Ca2Co2CP2 [C2/m, no. 12] by r2SCAN meta-GGA => nearest neighbours (Co–C) 1.74 Å, nearest neighbours (Co–P) 2.22 Å, nearest neighbours (Ca–C) 2.60 Å
CaNiAg [Imma, no. 74] by r2SCAN meta-GGA => nearest neighbours (Ni–Ni) 2.65 Å, nearest neighbours (Ni–Ag) 2.67 Å, nearest neighbours (Ca–Ni) 3.01 Å
Ti3Mn3SiAs2 [P-62m, no. 189] by r2SCAN meta-GGA => nearest neighbours (Mn–Si) 2.41 Å, nearest neighbours (Mn–As) 2.50 Å, nearest neighbours (Ti–As) 2.67 Å
RhInGa3 [P1, no. 1] by r2SCAN meta-GGA => nearest neighbours (Rh–Ga) 2.39 Å, nearest neighbours (Ga–Ga) 2.57 Å, nearest neighbours (Rh–In) 2.75 Å
RbBiMnF6 [P312] by r²SCAN+U => nearest neighbours (Mn–F) 2.13 Å, nearest neighbours (Bi–F) 2.27 Å, nearest neighbours (Rb–F) 2.85 Å
WCr3 [P4/mmm, no. 123] by r2SCAN meta-GGA => nearest neighbours (Cr–Cr) 2.59 Å, nearest neighbours (W–Cr) 2.59 Å
KAg2ZnF5 [Immm, no. 71] by r2SCAN meta-GGA => nearest neighbours (Zn–F) 1.97 Å, nearest neighbours (Ag–F) 2.36 Å, nearest neighbours (K–F) 2.86 Å
SrSn4Te6 [P1, no. 1] by r²SCAN+rVV10 => nearest neighbours (Sn–Te) 2.76 Å, nearest neighbours (Sr–Te) 3.31 Å
Zn2FeAl3O8 [R-3m, no. 166] by r²SCAN+U => nearest neighbours (Al–O) 1.91 Å, nearest neighbours (Zn–O) 1.95 Å, nearest neighbours (Fe–O) 2.01 Å
C5H5Br5 [P2_1/c, no. 14] by r²SCAN+rVV10 => nearest neighbours (C–H) 1.09 Å, nearest neighbours (C–Br) 1.94 Å
TlMgTiCl6 [Cc, no. 9] by r²SCAN+U+rVV10 => nearest neighbours (Ti–Cl) 2.43 Å, nearest neighbours (Mg–Cl) 2.48 Å, nearest neighbours (Tl–Cl) 3.13 Å
Ni2PtZn [P4/mmm, no. 123] by r2SCAN meta-GGA => nearest neighbours (Ni–Ni) 2.58 Å, nearest neighbours (Pt–Zn) 2.58 Å
Na2DySbTe4 [P2/m] by r²SCAN+rVV10 => nearest neighbours (Sb–Te) 3.07 Å, nearest neighbours (Dy–Te) 3.08 Å, nearest neighbours (Na–Te) 3.21 Å
L10 NiCu by r2SCAN meta-GGA => nearest neighbours (Cu–Cu) 2.48 Å, nearest neighbours (Ni–Ni) 2.48 Å
NaAcOsO6 [P312, no. 149] by r2SCAN meta-GGA => nearest neighbours (Os–O) 1.85 Å, nearest neighbours (Na–O) 2.28 Å, nearest neighbours (Ac–O) 2.51 Å
Sr2Pd4AuSn3 [P-4m2, no. 115] by r2SCAN meta-GGA => nearest neighbours (Pd–Sn) 2.62 Å, nearest neighbours (Pd–Au) 2.73 Å, nearest neighbours (Sr–Pd) 3.43 Å